First-principles data

Crystal	Space group	Theory	Rigidity modulus [GPa]	Young's modulus E [GPa]	ν	Volumetric mass density [g/cm3]	Bulk modulus [GPa]	Elastic anisotropy index Aᵁ
orthorhombic Ag2MgTeS4	Imma	DFT-r2SCAN	25.6	69.0	0.34	5.21	73.9	0.06
tetragonal Sr2NiIn2Sn4	I4/mmm	DFT-r2SCAN	15.8	43.1	0.36	6.63	51.5	0.43
antiperovskite Ni3InN	-	DFT-r2SCAN	72.3	194	0.34	8.96	203	0.12
monoclinic Ba2Sr3In2	C2/m	DFT-r2SCAN	7.2	18.7	0.30	4.07	13.2	6.1
tetragonal CrPd6Bi	P4/mmm	DFT-r2SCAN	46.8	128	0.36	11.7	154	0.62
hexagonal Sr5O(AsO4)3	P6_3/m	DFT-r2SCAN	33.9	88.3	0.30	4.45	73.3	0.13
Sr2AgCuF8	P-1	DFT-r2SCAN	25.5	65.2	0.28	4.57	47.6	0.69
tetragonal MgTiNi2Sb2	I-42d	DFT-r2SCAN	72.5	180	0.24	6.81	116	0.00
cubic RhPdCuZn	F-43m	DFT-r2SCAN	54.2	148	0.37	10.6	185	4.9
orthorhombic ScPd2In3	Pmc2_1	DFT-r2SCAN	29.0	79.2	0.36	8.36	97.2	1.3
rhombohedral CuCo3S8	R-3	DFT-r2SCAN	53.0	137	0.29	4.74	109	0.60
orthorhombic Fe4Zn	Fmmm	DFT-r2SCAN	62.1	164	0.32	7.94	152	2.2
LaMg2Au2Ge2	R-3m	DFT-r2SCAN	39.4	102	0.30	8.50	81.5	3.6
La3BiO7	Cmcm	DFT-r2SCAN	64.6	167	0.29	6.96	135	0.06
tetragonal CoPt4Cu	P4/mmm	DFT-r2SCAN	88.9	237	0.34	17.8	239	0.64
monoclinic ScTa6C3S6	C2/m	DFT-r2SCAN	82.0	202	0.23	8.84	123	0.22
YCu2Au4Al	R-3m	DFT-r2SCAN	25.7	71.6	0.39	12.3	107	3.7
cubic TiRh6Ir	Fm-3m	DFT-r2SCAN	163	410	0.26	12.8	281	0.34
Sr2AgAuP2	P-6m2	DFT-r2SCAN	40.7	101	0.25	6.46	63.3	0.32
γ-ZrNiH3	-	DFT-r2SCAN	73.5	191	0.30	6.45	160	0.37
orthorhombic RbAgMgSe2	Cmme	r2SCAN+rVV10	9.6	25.4	0.32	4.47	23.4	0.60
orthorhombic La3ScS6	Pnnm	DFT-r2SCAN	37.8	97.1	0.29	4.58	75.3	0.15
tetragonal VRh3Al2	P4/mmm	DFT-r2SCAN	111	285	0.28	8.55	214	0.59
rhombohedral CaIn2TiO6	R3	DFT-r2SCAN	63.7	169	0.33	5.52	162	0.34